orthorhombic AuPd2Ti (#59)
functional: DFT-r2SCAN
G-modulus: 60.2 GPa
elastic modulus (E): 163 GPa
Poisson's ratio (μ): 0.35
density: 12.3 g cm⁻³
modulus of hydrostatic compression: 186 GPa
Ranganathan–Ostoja-Starzewski anisotropy index: 0.56

tetragonal RuCaSb (#129)
functional: DFT-r2SCAN
formation energy from the elements: -0.63 eV per atom

orthorhombic Zn5Rh6Zr (#65)
functional: DFT-r2SCAN
reflectivity at 450 nm: 50 %
reflectivity at 550 nm: 51 %
reflectivity at 633 nm: 51 %
reflectivity at 650 nm: 52 %

Sr2Pt5Cu5 (Pmmm)
functional: DFT-r2SCAN
remark: metallic, and in good metals electrons carry most of the heat
K/μ: 2.20
v_l: 4.32 km/s
shear sound velocity: 2.30 km/s
mean acoustic wave velocity: 2.57 km/s
Debye temp.: 297 K
κ_ph,min: 0.75 W m⁻¹ K⁻¹

monoclinic Zn3Rh2Mg2 (#12)
functional: DFT-r2SCAN
cell volume per atom: 14.7 A^3/atom

Na7Ga2P5 (P21/m)
functional: DFT-r2SCAN
energy above hull (E_hull): 0.0 meV atom⁻¹
atomisation energy per atom: 2.69 eV per atom
density: 2.67 g cm⁻³

orthorhombic UO8H7P3 (#19)
functional: DFT-r2SCAN
H–O nearest-neighbor distance: 1.01 angstrom
H–P nearest-neighbor distance: 1.40 angstrom
P–O nearest-neighbor distance: 1.50 angstrom
U–O nearest-neighbor distance: 1.78 angstrom

monoclinic BaSb2O4 (#12)
functional: r²SCAN+rVV10 shifted to the HSE06 gap
refractive index (589 nm, 33° from c): 1.96
n (λ = 589 nm, E at 28° to a): 1.97
n (E ∥ b, λ = 589 nm): 2.08

trigonal Sn3Te2Se (#164)
functional: r²SCAN+rVV10
lightness (L*): 88
a* coordinate in CIELAB color space: 0.00
CIELAB yellow-blue coordinate b*: 1
CIE 1976 a,b chroma: 1

monoclinic Zn4Ru2Y3 (#12)
functional: DFT-r2SCAN
Drude plasma frequency: 3.03 eV
RMS Fermi velocity: 3.95 ×10⁵ m/s
λ × ρ_0: 22.5 ×10⁻¹⁶ Ω m²
minimum plasma energy ħω_p: 2.72 eV
largest intraband plasma frequency: 3.47 eV
resistivity × MFP along the best axis: 17.7 ×10⁻¹⁶ Ω m²

tetragonal Hf2Nd2O5S2 (#139)
functional: DFT-HSE06
remark: 4f levels left out
calculated minimum direct band gap: 3.35 eV
calculated E_g^SOC: 3.27 eV
calculated smallest same-k valence-to-conduction gap with SOC: 3.27 eV

monoclinic Sn2PaTl2S6 (#12)
functional: r²SCAN+rVV10
reflectivity at 450 nm: 34 %
reflectivity at 550 nm: 25 %
reflectivity at 633 nm: 29 %
reflectivity at 650 nm: 29 %